When La<sub>3</sub>CaBa<sub>4</sub>Te<sub>8</sub> in R-3m is calculated with r2SCAN+rVV10, the shortest Ca–Te bond length is 3.23 Å, the shortest La–Te bond length is 3.26 Å and the shortest Ba–Te bond length is 3.44 Å.
When RuMnTi<sub>2</sub> in P4/mmm is calculated with r2SCAN meta-GGA, the shortest Ti–Mn bond length is 2.62 Å and the shortest Ti–Ru bond length is 2.64 Å.
When Cu<sub>2</sub>TlCs<sub>2</sub>F<sub>7</sub> in I4/mmm is calculated with r2SCAN meta-GGA, the shortest Cu–F bond length is 1.90 Å, the shortest Tl–F bond length is 2.89 Å and the shortest Cs–F bond length is 2.97 Å.
When C<sub>17</sub>H<sub>17</sub>N<sub>3</sub>O in P2<sub>1</sub> is calculated with r2SCAN+rVV10, the shortest C–H bond length is 1.08 Å, the N–N nearest-neighbor distance is 1.30 Å, the shortest C–N bond length is 1.36 Å, the C–C nearest-neighbor distance is 1.38 Å and the shortest C–O bond length is 1.41 Å.
When In<sub>2</sub>SeS in R3m is calculated with r2SCAN+rVV10, the shortest In–S bond length is 2.62 Å and the shortest In–Se bond length is 2.80 Å.
When Th<sub>4</sub>Ge<sub>3</sub>N<sub>2</sub> in C2/m is calculated with r2SCAN meta-GGA, the shortest Th–N bond length is 2.20 Å, the Ge–Ge nearest-neighbor distance is 2.56 Å and the shortest Th–Ge bond length is 2.97 Å.
When FrP in P212121 is calculated with r2SCAN+rVV10, the P–P nearest-neighbor distance is 2.25 Å and the shortest Fr–P bond length is 3.48 Å.
We ran r2SCAN meta-GGA on Mn4GeSe8 in F-43m and found that its shortest Ge–Se bond length is 2.48 Å and its shortest Mn–Se bond length is 2.51 Å.
We ran r2SCAN meta-GGA on RbK2Al3F12 in R-3m and found that its shortest Al–F bond length is 1.74 Å, its shortest K–F bond length is 2.60 Å and its shortest Rb–F bond length is 2.69 Å.
We ran r2SCAN meta-GGA on CsAg<sub>2</sub>Se<sub>2</sub>O<sub>6</sub> in P-1 and found that its shortest Se–O bond length is 1.66 Å, its shortest Ag–O bond length is 2.25 Å and its shortest Cs–O bond length is 2.83 Å.
When Al<sub>6</sub>NbTi<sub>5</sub> in Immm is calculated with r2SCAN meta-GGA, the Al–Al nearest-neighbor distance is 2.80 Å, the shortest Ti–Nb bond length is 2.81 Å and the Ti–Ti nearest-neighbor distance is 2.81 Å.
When Sn<sub>2</sub>ZnCa<sub>3</sub> in Pnma is calculated with r2SCAN meta-GGA, the shortest Zn–Sn bond length is 2.70 Å and the shortest Ca–Zn bond length is 3.12 Å.
We ran r2SCAN+rVV10 on Fr2KLaBr6 in Fm-3m and found that its shortest La–Br bond length is 2.90 Å, its shortest K–Br bond length is 3.06 Å and its shortest Fr–Br bond length is 4.22 Å.
When InSb<sub>2</sub>Te in P4/mmm is calculated with r2SCAN+rVV10, the shortest In–Sb bond length is 3.05 Å and the shortest Sb–Te bond length is 3.05 Å.
We ran r2SCAN meta-GGA on Rh<sub>5</sub>Ba<sub>2</sub>Sb<sub>4</sub> in Fmmm and found that its shortest Rh–Sb bond length is 2.61 Å and its shortest Ba–Sb bond length is 3.51 Å.
When ZnAgSr<sub>2</sub>F<sub>8</sub> in P-1 is calculated with r2SCAN meta-GGA, the shortest Zn–F bond length is 1.96 Å, the shortest Ag–F bond length is 2.09 Å and the shortest Sr–F bond length is 2.46 Å.
We ran r2SCAN+rVV10 on HfCe<sub>3</sub>Li<sub>3</sub>Se<sub>8</sub> in R-3m and found that its shortest Hf–Se bond length is 2.70 Å, its shortest Li–Se bond length is 2.82 Å and its shortest Ce–Se bond length is 2.93 Å.
We ran r2SCAN meta-GGA on Pd<sub>6</sub>MgY in P4/mmm and found that its shortest Mg–Pd bond length is 2.77 Å, its Pd–Pd nearest-neighbor distance is 2.77 Å and its shortest Y–Pd bond length is 2.86 Å.
When PbMgHg2F8 in P2/m is calculated with r2SCAN meta-GGA, the shortest Mg–F bond length is 2.01 Å, the shortest Hg–F bond length is 2.29 Å and the shortest Pb–F bond length is 2.46 Å.
When Rb<sub>2</sub>LiLaB<sub>2</sub>O<sub>6</sub> in P2<sub>1</sub>/c is calculated with r2SCAN meta-GGA, the shortest B–O bond length is 1.37 Å, the shortest Li–O bond length is 1.84 Å, the shortest La–O bond length is 2.44 Å and the shortest Rb–O bond length is 2.84 Å.
We ran r2SCAN meta-GGA on Ga<sub>2</sub>CuPt<sub>4</sub>La in R-3m and found that its shortest Pt–Cu bond length is 2.53 Å, its shortest Pt–Ga bond length is 2.54 Å and its shortest La–Pt bond length is 3.12 Å.
When Ir<sub>4</sub>NiLa<sub>2</sub>P<sub>3</sub> in P-4m2 is calculated with r2SCAN meta-GGA, the shortest Ir–P bond length is 2.33 Å, the shortest Ni–Ir bond length is 2.41 Å and the shortest La–Ir bond length is 3.14 Å.
When CuZr<sub>2</sub>Si<sub>4</sub> in Cmcm is calculated with r2SCAN meta-GGA, the shortest Cu–Si bond length is 2.38 Å, the Si–Si nearest-neighbor distance is 2.40 Å and the shortest Zr–Si bond length is 2.72 Å.
When CsTe<sub>2</sub>Se in P-1 is calculated with r2SCAN+rVV10, the shortest Te–Se bond length is 2.55 Å, the Te–Te nearest-neighbor distance is 2.84 Å and the shortest Cs–Se bond length is 3.66 Å.